First-principles data

compound & space group & case & theory & remark & result \\
\hline
monoclinic ZrO2 & P21/c & Cl on O's site next to Ge on Zr's site, in its lowest form at each charge & HSE06 & it may have changed its form; not checked against measurements & E$_{form}$(ε$_{biax}$ = -2%) − E$_{form}$(ε$_{biax}$ = 0), (001) plane, q = +1, E$_F$ = E$_V$ -287 meV \\
HfO$_4$Si & No. 141 & Si-La pair (SiHf–LaHf), ground-state structure at each charge state q & HSE06 & the supercell may bias an open shell's anisotropy; it may have changed its form; not checked against measurements & E$_{form}$(ε$_{biax}$ = -2%) − E$_{form}$(ε$_{biax}$ = 0), (001) plane, q = -2, E$_F$ = E$_V$ 719 meV \\